With HSE06 (relaxed in HSE06), we obtain for an O vacancy holding one H in amorphous In-Al-Zn oxide (In:Al:Zn = 3:1:2) (remark: a learned potential made the glass; not checked against measurements; leaves out levels buried in the valence band; some of its traps are shallow in r2SCAN, and may ionise in a larger cell) a standard deviation over sites of the filled Kohn-Sham defect level (charge -1) of 0.21 eV. Calculations on interstitial H in amorphous In-Sb oxide (In:Sb = 5:1) with HISS (remark: a learned potential made the glass; not checked against measurements; leaves out levels buried in the valence band; some of its traps are shallow in r2SCAN, and may ionise in a larger cell) yield a standard deviation over sites of the filled Kohn-Sham defect level (charge -1, as a hydroxyl beside two trapped electrons) of 0.55 eV. Calculations on a single H substituting for one O in amorphous In–Hf oxide of composition In:Hf = 5:1 with HSE06 (relaxed in HSE06) (remark: a learned potential made the glass; not checked against measurements; leaves out levels buried in the valence band; some of its traps are shallow in r2SCAN, and may ionise in a larger cell) yield a standard deviation over sites of the filled Kohn-Sham defect level (charge -1) of 0.36 eV. Calculations on H_i defect in amorphous In-Si oxide, cation ratio In:Si = 5:1 with HISS (remark: a learned potential made the glass; not checked against measurements; leaves out levels buried in the valence band; some of its traps are shallow in r2SCAN, and may ionise in a larger cell) yield a standard deviation over sites of the filled Kohn-Sham defect level (charge -1, as a hydroxyl beside two trapped electrons) of 0.45 eV. Calculations on a single H substituting for one O in amorphous In–Sn oxide of composition In:Sn = 5:1 with r²SCAN (remark: a learned potential made the glass; not checked against measurements; leaves out levels buried in the valence band; some of its traps are shallow in r2SCAN, and may ionise in a larger cell) yield a standard deviation over sites of the filled Kohn-Sham defect level (charge -1) of 0.20 eV. With HSE06 (relaxed in HSE06), we obtain for O-site vacancy in amorphous quaternary In–Ga–Sn–O, In:Ga:Sn = 4:1:1 (remark: a learned potential made the glass; probably too shallow; leaves out levels buried in the valence band; some of its traps are shallow in r2SCAN, and may ionise in a larger cell) a standard deviation over sites of the filled Kohn-Sham defect level (charge 0) of 0.33 eV. Calculations on oxygen vacancy in amorphous tin–zinc oxide (Sn:Zn atomic ratio 1:2) with HSE06 (relaxed in HSE06) (remark: a learned potential made the glass; probably too shallow; leaves out levels buried in the valence band; some of its traps are shallow in r2SCAN, and may ionise in a larger cell) yield a standard deviation over sites of the filled Kohn-Sham defect level (charge 0) of 0.25 eV. With r²SCAN, we obtain for H_i defect in amorphous In-W oxide, cation ratio In:W = 14:1 (remark: a learned potential made the glass; not checked against measurements; leaves out levels buried in the valence band; some of its traps are shallow in r2SCAN, and may ionise in a larger cell) a standard deviation over sites of the filled Kohn-Sham defect level (charge -1, as a hydroxyl beside two trapped electrons) of 0.27 eV. Calculations on an H interstitial in amorphous In-Ga-Sn-Zn-O with atomic ratio In:Ga:Sn:Zn = 2:1:1:2 with HSE06 (relaxed in HSE06) (remark: a learned potential made the glass; not checked against measurements; leaves out levels buried in the valence band; some of its traps are shallow in r2SCAN, and may ionise in a larger cell) yield a standard deviation over sites of the filled Kohn-Sham defect level (charge -1, as a hydroxyl beside two trapped electrons) of 0.40 eV.